Calculated properties

## rutile-type rhodium dioxide, neutral point defect Vac_Rh, O-rich case, periodic cell with 24 atoms
PBE results
remark: doubtful: it includes the strain energy of another functional's geometry
formation energy E_f: 2.16 eV

## monoclinic ordered GeS₀.₄Te₀.₆ (space group Cm, no. 8), neutral point defect Vac_S (site 1 of 2), relative to the pure elements, supercell of 30 atoms
LDA results
remark: doubtful: it includes the strain energy of another functional's geometry
formation energy E_f: 2.55 eV

## trigonal In₂GaSb₃ (space group P3m1, no. 156), neutral point defect Vac_In (site 1 of 2), relative to the pure elements, supercell of 24 atoms
PBE+D3 results
remark: doubtful: it includes the strain energy of another functional's geometry
formation energy E_f: 1.96 eV

## 2H-silicon carbide (space group P6₃mc, no. 186), neutral point defect Si_C, C-rich case, periodic cell with 36 atoms
PET-MAD-S 1.6 (machine-learned potential) results
formation energy E_f: 5.36 eV